First-principles data

A (110) film of MgPtIn (about 11 Å thick) was studied in PBEsol, where its vacuum work function equals 4.09 eV.
CdSiAsP [I212121] was studied in PET-OMAD-S (machine-learned potential), where its cell volume per atom equals 22.2 A^3/atom.
C substituting for N (next to 2 Ge and 2 Si) in SnGe2Si3N8 [Imm2] (1 in 16) was studied in RS-DDH, where its calculated E_gap (HOMO-LUMO) equals 0.000 eV.
Within BEEF-vdW, Br_Te (next to 3 Ca, 1 La and 2 Y) in Ca₄LaTe₈Y₃ [R3̄m, No. 166] (on 1 of 16 sublattice sites) (remark: doubtful: it includes the strain energy of another functional's geometry) is found to have a substitution energy E_sub of 0.46 eV.
Y_La× (site 3 of 5) in La₁₂ScY₃ [P4/mmm, No. 123] (32 atoms/cell) was studied in LDA, where its density of states within about 0.4 eV of the Fermi energy equals 1.457 states/eV per atom.
The (110) surface of Sc2Cu2Sn [Cmmm] (3.9 Å film) was studied in HISS (remark: doubtful), where its density of states within about 0.2 eV of the Fermi energy equals 0.698 states/eV per atom.
PbCd3Se3S [Cm] was studied in PBEsol, where its isotropic shear modulus μ (Hill approximation) equals 10.24 GPa, its modulus of elasticity (Hill average) equals 28.10 GPa, its ω_max(Γ) of the simulation cell equals 290.1 cm^-1, its ΔH_mix relative to PbCd₃S₄ (Cm) and PbCd₃Se₄ (Cm) equals -2.936 meV/atom, its isotropic Poisson ratio (VRH) equals 0.371 and its longitudinal sound speed in the polycrystalline material equals 2.872 km/s.
Within SOGGA, MgTiZr₂ [P4/mmm, No. 123] (remark: doubtful) is found to have an average vF of 2.627 10⁵ m/s.
The (101) surface of Ag4Al [I4/m] (10.2 Å film) was studied in r²SCAN, where its surface energy σ equals 1.14 J m-2.
The (110) surface of Ba₂MgO₆Se [Fm3̄m, No. 225] (thickness t = 11.2 Å) was studied in LDA, where its E_vac − E_VBM equals 5.64 eV.
V_In× in InRh₇ [Fm3̄m, No. 225] (indium-rich, 32 atoms/cell) was studied in r²SCAN+rVV10, where its formation enthalpy equals 2.69 eV.
Within r²SCAN, Hf2Nb2Ta3TiC8 [P1] is found to have an average nearest-neighbor distance around Ta (CN = 6) of 2.227 Å.
Within PBEsol, the (100) surface of FH₃K₄ [I4/mmm, No. 139] (thickness t = 5.5 Å) is found to have a calculated electronic band gap of 3.08 eV.
Within r²SCAN+D3(BJ)-ATM, the (11-20) surface of Ca3SeC3 [P-6m2] (10.1 Å film) is found to have an E_vac − E_VBM of 3.30 eV.
LiCuNb2Se6 [R3] was studied in r²SCAN, where its calculated density equals 5.618 g/cc, its ⟨dNN⟩ equals 2.494 Å, its unit-cell parameter a equals 6.448 Å, its length of lattice vector c equals 17.98 Å, its average nearest-neighbor distance around Cu (CN = 6) equals 2.642 Å and its average nearest-neighbor distance around Li (CN = 6) equals 2.669 Å.
Within LDA, the (001) surface of CoSn₄ [I4₁/acd, No. 142] (thickness t = 17.3 Å) (remark: doubtful: it includes the strain energy of another functional's geometry) is found to have a surface energy σ of 0.68 J m-2.
The (101̄0) surface of Cd₂MgSe₃ [P3̄m1, No. 164] (thickness t = 3.4 Å) was studied in TASK, where its E_vac − E_VBM equals 5.39 eV.
Within LDA, Cd_Ga in BaGa₂GeMn [P2/m, No. 10] (on 1 of 12 sublattice sites) is found to have a density of states within about 0.4 eV of the Fermi energy of 0.410 states/eV per atom.
Mo_Ti in Hf₂InNTi [P4/mmm, No. 123] (on 1 of 6 sublattice sites) was studied in PBEsol, where its substitution energy E_sub equals 1.21 eV.
Within r²SCAN, the (001) surface of Ag8Sn [I4/mmm] (8.1 Å film) (remark: doubtful) is found to have a density of states within about 0.2 eV of the Fermi energy of 0.212 states/eV per atom.
Se_S× in Cd₂SSe [Pmmn, No. 59] (supercell size: 32 atoms, reference: pure elements) was studied in PET-OMAD-S (machine-learned potential), where its formation enthalpy equals 0.17 eV.
BaO₈TiV₂ [P3̄m1, No. 164] was studied in vdW-DF3-opt1 (remark: doubtful), where its harmonic average of the effective mass of holes over crystal directions equals 2.201 m₀.
Within PBEsol+DMFT, As_O (next to 2 Ni and 1 W) in NiO₄W [P2/c, No. 13] (on 1 of 16 sublattice sites) (remark: not the ground state) is found to have a largest long-lived d-shell local moment in the paramagnetic state of 1.884 μB and a largest instantaneous d-electron local moment of 1.922 μB.
InO₃V [R3c, No. 161] was studied in r²SCAN, where its energy at which optical absorption first reaches 10 per micrometre equals 2.898 eV, its 589 nm reflectivity equals 15.75 %, its 589 nm refractive index equals 2.314, its optical constant k at λ = 589 nm equals 0.060, its 193 nm refractive index equals 2.320 and its optical constant k at λ = 193 nm equals 1.316.
V_Sr× in La₂PSr [Cm, No. 8] (supercell size: 36 atoms, reference: pure elements) was studied in SCAN+rVV10 (remark: doubtful: it includes the strain energy of another functional's geometry), where its formation enthalpy equals 1.17 eV.
The (010) surface of Ge₄Ti₃Zr₂ [P2₁/c, No. 14] (thickness t = 6.9 Å) was studied in PBEsol, where its vacuum work function equals 3.39 eV.
Within PET-OMat-S (machine-learned potential), AlAu₆Ba₂Mg [R3̄m, No. 166] is found to have a bulk modulus B0 of 53 GPa.
Bi_Se (next to 3 Cd and 3 Mg) in Cd₂MgSSe₂ [P3m1, No. 156] (on 1 of 18 sublattice sites) was studied in r²SCAN (remark: doubtful: the moment doesn't fit the electron count, so bands are partly filled on this k-mesh), where its net spin magnetic moment per cell equals 0.778 μB and its largest local magnetic moment (spin contribution) equals 0.218 μB.
The (100) surface of GaO₄Ta [C2/m, No. 12] (thickness t = 6.0 Å) was studied in mTASK, where its conduction band minimum below the vacuum level equals 1.07 eV.
MnAu2Zn [Fm-3m] was studied in PBEsol, where its total magnetic moment per atom equals 0.99 μB per atom. As measured, MnAu2Zn (B2, Pm-3m) has a saturation moment per atom of 1.15 μB.
A neutral Pd-on-Sc antisite in ScPdZn4 [F-43m] (24-atom cell, from the pure elements) was studied in PBEsol, where its formation enthalpy equals -0.05 eV.
A sheet of AgP₂ScSe₆ was studied in HISS, where its calculated max. energy gap near EF equals 3.133 eV and its calculated E_gap (HOMO-LUMO) equals 3.133 eV.